{"formula": "PtSi", "sg": "Pnma", "case": "free-standing 1.08 nm thick (010) film, 6 atomic layers", "xc": "PBEsol + non-self-consistent spin-orbit coupling on rescaled r2SCAN geometries", "density of states at the Fermi level [states/(eV atom)]": 0.356}
{"formula": "tungsten silicide WSi2", "sg": "I4/mmm", "case": "free-standing (110) nanofilm (thickness 0.23 nm), number of atomic layers N = 1", "xc": "PBEsol on rescaled r2SCAN geometries", "density of states at the Fermi level [states/(eV atom)]": 0.690}
{"formula": "intermetallic IrAl", "sg": "Pm-3m", "case": "free-standing (110) nanofilm (thickness 1.48 nm), 7 monolayers", "xc": "PBEsol on rescaled r2SCAN geometries", "density of states at the Fermi level [states/(eV atom)]": 0.263}
{"formula": "Ir", "sg": "Fm-3m", "case": "free-standing (100) nanofilm (thickness 1.73 nm), 9 monolayers", "xc": "PBEsol + non-self-consistent spin-orbit coupling on rescaled r2SCAN geometries", "density of states at the Fermi level [states/(eV atom)]": 0.938}
{"formula": "niobium silicide NbSi2", "sg": "P6_222", "case": "randomly distributed Nb vacancies, 3.2 defects per 100 lattice sites, i.e. 10% of the Nb sublattice", "xc": "PBEsol", "density of states at the Fermi level [states/(eV atom)]": 0.30}
{"formula": "intermetallic RuAl", "sg": "Pm-3m", "case": "free-standing (100) nanofilm (thickness 1.04 nm), 7 atomic layers, symmetric Al termination", "xc": "RPBE on rescaled r2SCAN geometries", "density of states at the Fermi level [states/(eV atom)]": 0.508}
{"formula": "Au", "sg": "Fm-3m", "case": "free-standing (111) nanofilm (thickness 4.05 nm), 17 monolayers", "xc": "PBEsol + non-self-consistent spin-orbit coupling on rescaled r2SCAN geometries", "density of states at the Fermi level [states/(eV atom)]": 0.307}
{"formula": "tungsten carbide WC", "sg": "P-6m2", "case": "free-standing wire, 1.09 nm across and running along [2-1-10],, W13C13 per period, 26 atoms in total", "xc": "PBEsol + non-self-consistent spin-orbit coupling on rescaled r2SCAN geometries", "remark": "functionals differ widely on its moments; its moments gain little, and may vanish with more k-points; run without spin, though it may be magnetic", "density of states at the Fermi level [states/(eV atom)]": 0.456}
{"formula": "titanium silicide Ti5Si3", "sg": "P6_3/mcm", "case": "randomly distributed Si vacancies, 6.2 defects per 100 lattice sites, i.e. 17% of the Si sublattice", "xc": "r2SCAN on PBEsol geometries", "remark": "run without spin, though such a defect may be magnetic", "density of states at the Fermi level [states/(eV atom)]": 0.78}
{"formula": "intermetallic CuAl2", "sg": "I4/mcm", "case": "free-standing (110) nanofilm (thickness 1.13 nm), 11 atomic planes, both surfaces ending in Al 0.77 Å above the adjacent Cu plane as cut", "xc": "PBEsol on rescaled r2SCAN geometries", "density of states at the Fermi level [states/(eV atom)]": 0.347}
{"formula": "intermetallic CoAl", "sg": "Pm-3m", "case": "free-standing (110) nanofilm (thickness 0.2 nm), number of atomic layers N = 1", "xc": "RPBE on rescaled PBEsol geometries", "density of states at the Fermi level [states/(eV atom)]": 0.600}
{"formula": "titanium silicide TiSi2", "sg": "Fddd", "case": "random distribution of P on the Si sublattice, 6.2 defects per 100 lattice sites, i.e. 9% of the Si sublattice", "xc": "LDA on PBEsol geometries", "density of states at the Fermi level [states/(eV atom)]": 0.30}
{"formula": "tungsten silicide W5Si3", "sg": "I4/mcm", "case": "randomly distributed W vacancies, 6.2 defects per 100 lattice sites, i.e. 10% of the W sublattice", "xc": "LDA on PBEsol geometries", "density of states at the Fermi level [states/(eV atom)]": 0.50}
{"formula": "molybdenum phosphide MoP", "sg": "P-6m2", "case": "free-standing wire, 0.59 nm across and running along [0001],, Mo3P3 per period, 6 atoms in total", "xc": "PBEsol + non-self-consistent spin-orbit coupling on rescaled r2SCAN geometries", "density of states at the Fermi level [states/(eV atom)]": 0.131}
{"formula": "amorphous ZrN (a-ZrN)", "case": "formed by rapid cooling of the melt", "xc": "r2SCAN on PBEsol geometries", "remark": "a learned potential made the glass", "density of states at the Fermi level [states/(eV atom)]": 0.34, "energy above the Fm-3m crystal [eV/atom]": 0.483}
{"formula": "titanium nitride TiN", "sg": "Fm-3m", "case": "random distribution of Al on the Ti sublattice, 5.8 defects per 100 lattice sites, i.e. 12% of the Ti sublattice", "xc": "PBEsol", "density of states at the Fermi level [states/(eV atom)]": 0.37}
{"formula": "Ru", "sg": "P63/mmc", "case": "randomly placed Si atoms on Ru sites, 6.2 per 100 lattice sites", "xc": "PBEsol", "density of states at the Fermi level [states/(eV atom)]": 0.80}
{"formula": "NiSi2", "sg": "Fm-3m", "case": "free-standing 1.02 nm diameter [110] nanowire, 24 atoms per repeat, as Ni8Si16", "xc": "RPBE on rescaled r2SCAN geometries", "density of states at the Fermi level [states/(eV atom)]": 0.269}
{"formula": "intermetallic TiAl", "sg": "P4/mmm", "case": "free-standing (001) nanofilm (thickness 1.02 nm), 5-atomic-layer film, symmetric Al termination, indexed in the four-atom cell setting", "xc": "PBEsol on rescaled r2SCAN geometries", "density of states at the Fermi level [states/(eV atom)]": 1.01}
{"formula": "intermetallic Al3Ni", "sg": "Pnma", "case": "randomly distributed Ni vacancies, 6.2 defects per 100 lattice sites, i.e. 25% of the Ni sublattice", "xc": "LDA on PBEsol geometries", "density of states at the Fermi level [states/(eV atom)]": 0.31}
{"formula": "Mo", "sg": "Im-3m", "case": "randomly distributed C interstitials, c = 12.0/100 per lattice site", "xc": "LDA on PBEsol geometries", "density of states at the Fermi level [states/(eV atom)]": 0.69}
{"formula": "RhAl", "sg": "Pm-3m", "case": "free-standing 0.74 nm thick (100) film, 5 atomic layers, both faces Al-terminated", "xc": "PBEsol + non-self-consistent spin-orbit coupling on rescaled r2SCAN geometries", "remark": "functionals differ widely on its moments; run without spin, though it may be magnetic", "density of states at the Fermi level [states/(eV atom)]": 0.919}
{"formula": "intermetallic Al5W", "sg": "P6_322", "case": "random distribution of W on the Al sublattice, 6.2 defects per 100 lattice sites, i.e. 8% of the Al sublattice", "xc": "r2SCAN on PBEsol geometries", "density of states at the Fermi level [states/(eV atom)]": 0.28}
{"formula": "Al3Sc", "sg": "Pm-3m", "case": "free-standing 0.72 nm thick (110) film, 5 atomic layers, both faces Al-terminated, with 4.2 H atoms/nm² adsorbed in an ordered layer on the top face", "xc": "PBEsol on rescaled r2SCAN geometries", "density of states at the Fermi level (per atom of the conductor) [states/(eV atom)]": 0.465}
{"formula": "ruthenium silicide RuSi", "sg": "Pm-3m", "case": "randomly distributed Ru vacancies, 2.8 defects per 100 lattice sites, i.e. 6% of the Ru sublattice", "xc": "LDA on PBEsol geometries", "density of states at the Fermi level [states/(eV atom)]": 0.21}
{"formula": "TiSi", "sg": "Pnma", "case": "randomly placed Si atoms on Ti sites, 3.1 per 100 lattice sites, or 6% of the Ti sites", "xc": "LDA on PBEsol geometries", "density of states at the Fermi level [states/(eV atom)]": 0.41}
{"formula": "Os", "sg": "P63/mmc", "case": "free-standing 1.73 nm thick (0001) film, 8 atomic layers", "xc": "r2SCAN", "density of states at the Fermi level [states/(eV atom)]": 0.749}
{"formula": "intermetallic OsAl", "sg": "Pm-3m", "case": "randomly distributed Al vacancies, 6.1 defects per 100 lattice sites, i.e. 12% of the Al sublattice", "xc": "PBEsol", "density of states at the Fermi level [states/(eV atom)]": 0.70}
{"formula": "osmium silicide OsSi", "sg": "Pm-3m", "case": "randomly distributed Os vacancies, 6.1 defects per 100 lattice sites, i.e. 12% of the Os sublattice", "xc": "r2SCAN on PBEsol geometries", "density of states at the Fermi level [states/(eV atom)]": 0.19}
{"formula": "vanadium silicide VSi2", "sg": "P6_222", "case": "free-standing wire, 0.79 nm across and running along [2-1-10],, V6Si12 per period, 18 atoms in total", "xc": "r2SCAN", "remark": "partly reconstructed from the ideal cut; magnetic here, unlike the bulk, perhaps spuriously; functionals differ widely on its moments", "density of states at the Fermi level [states/(eV atom)]": 0.388}
{"formula": "Ta", "sg": "Im-3m", "case": "free-standing (100) nanofilm (thickness 0.5 nm), 3 monolayers", "xc": "PBEsol + non-self-consistent spin-orbit coupling on rescaled r2SCAN geometries", "density of states at the Fermi level [states/(eV atom)]": 0.949}
{"formula": "Nb", "sg": "Im-3m", "case": "free-standing 0.57 nm diameter [111] nanowire, 4 atoms per repeat", "xc": "RPBE on rescaled r2SCAN geometries", "density of states at the Fermi level [states/(eV atom)]": 1.19}